1. spinel CuTi2S4, +2% biaxial strain in the (001) plane: LDA (remark: doubtful) density of states within about 0.4 eV of the Fermi level 0.454 states/eV per atom
2. LaLuO3 (P3m1): r2SCAN hole mass (harmonic mean over directions) 1.230 m_e, elastic constant C11 221.3 GPa, elastic constant C12 152.4 GPa, elastic constant C13 91.66 GPa, elastic constant C33 162.9 GPa
3. ZrSSe, isolated sheet, on the lattice of SnSSe: vdW-DF2 ionization potential 6.38 eV
4. Sr2RuO2S2 (I4/mmm): MACE-MPA-0 (machine-learned potential) volume 18.3 Å³ per atom